Computed values

| crystal | system | method | remark | A_iso(⁶⁷Zn) [MHz] | principal ⁶⁷Zn hyperfine coupling constant of smallest magnitude [MHz] | intermediate-magnitude principal value of the ⁶⁷Zn hyperfine tensor [MHz] | largest-magnitude principal value of the ⁶⁷Zn hyperfine tensor [MHz] |
|---|---|---|---|---|---|---|---|
| amorphous InGaZnO4 | Zn atom (neighbours O at 1.92, 1.99, 2.01 and 2.01 Å; H at 1.76 Å; nearest metal Zn at 2.79 Å; 1.76 Å from the defect) at interstitial H (charge 0; as H on metal; nearest metals Zn at 1.7 Å, Zn at 1.8 Å, In at 2.4 Å, Zn at 2.5 Å and In at 3.2 Å) | HSE06 on r2SCAN geometries | a learned potential made the glass; the isotropic part lacks core polarization; this form is never the stable one in HSE06 | -46.5 | -31.3 | -50.2 | -57.9 |
| amorphous ternary oxide containing gallium and zinc in a mole ratio of 1 to 5 | Zn atom (neighbours O at 1.91, 1.96 and 1.99 Å; nearest metal Zn at 2.83 Å; 1.89 Å from the defect) at an O vacancy (charge +1; the missing O was bonded to 1 Ga and 2 Zn; nearest metals Ga at 1.7 Å, Zn at 1.9 Å, Zn at 2.3 Å, Zn at 3.3 Å and Zn at 3.6 Å) | LAK on r2SCAN geometries | not checked against measurements; a learned potential made the glass; the structure isn't a minimum in HSE06; the isotropic part lacks core polarization; this form is never the stable one in HSE06 | 45.0 | 37.5 | 40.7 | 56.9 |